First-principles data

When an Al vacancy near the interface of Al2O3 on Al0.25Ga0.75N(0001) (6.0 Å into the Al0.25Ga0.75N from interface 1, the Ga face, (0001), of Al0.25Ga0.75N against Al2O3, at a site bonded to 4 N) is calculated with HISS (remark: one site in one model; a metastable level in HSE06; the defect moves or rebonds away from this site; the same calculation in HSE06 missed its lab check), the (+3/+2) charge transition level above the VBM of Al₀.₂₅Ga₀.₇₅N is 1.45 eV.
When Ga_Si near the interface of the SiO₂-capped polar faces of Al₀.₂₅Ga₀.₇₅N (a-SiO₂/Al₀.₂₅Ga₀.₇₅N(0001̄) N-face, interface 2, 5.8 Å into the a-SiO₂, site bonded to 4 O) is calculated with HISS (remark: one site in one model; includes a wider rearrangement of the stack; involves a charge at which the stack's own anions bond to each other; the same calculation in HSE06 missed its lab check), the (+1/-1) charge transition level above the VBM of Al₀.₂₅Ga₀.₇₅N is 1.18 eV.
When Ga_Si near the interface of the Si₃N₄-capped polar faces of Al₀.₂₅Ga₀.₇₅N (2.8 Å into the amorphous Si3N4 from interface 2, the N face, (000-1), of Al0.25Ga0.75N against Si3N4, at a site bonded to 4 N) is calculated with TASK (remark: one site in one model; involves a charge at which the stack's own anions bond to each other; not converged with the cell's size; the same calculation in HSE06 missed its lab check), the (+1/-1) charge transition level above the VBM of Al₀.₂₅Ga₀.₇₅N is 1.25 eV.